DFT results

| formula | symmetry | case | theory | plasma energy in r2SCAN, with any correction for spin-orbit coupling [eV] |
|---|---|---|---|---|
| La3 Sb2 Te1 | Immm | spin-orbit: if heavy | the bands' velocities (r2SCAN, with PBEsol's spin-orbit correction) | 3.35 |
| In3 Sb1 Se2 | I4/mmm | - | the bands' velocities (r2SCAN, with PBEsol's spin-orbit correction) | 5.33 |
| C2 Hf3 N1 | Immm | spin-orbit: if heavy | the bands' velocities (r2SCAN, with PBEsol's spin-orbit correction) | 5.80 |
| B1 Be1 Hf1 | P-6m2 | spin-orbit: if heavy | the bands' velocities (r2SCAN, with PBEsol's spin-orbit correction) | 6.01 |